Simulation summary

At the r2SCAN meta-GGA level, Ni4InBi [P-6m2] shows an E_f of 0.12 eV/atom.